| Crystal | Case | Method | Remark | Binding energy (positive if bound) relative to 2 separate atoms of interstitial F 4.0 Å into the amorphous HfO₂, Fermi level at mid-gap of amorphous InGa₃Zn₂O₈ [eV] | Binding energy relative to 2 separated F interstitials 4.0 Å deep in amorphous HfO₂ (positive for binding), with the Fermi level at the a-InGa₃Zn₂O₈ CBM [eV] |
|---|---|---|---|---|---|
| an O vacancy with added 2 F near the interface of amorphous HfO2 on amorphous InGa3Zn2O8 | 0.1 Å into the amorphous HfO2 from interface 2 | HSE | one site in one model; the defect moves or rebonds away from this site; a lower structure may be missing; not checked against measurements | 0.31 | 0.31 |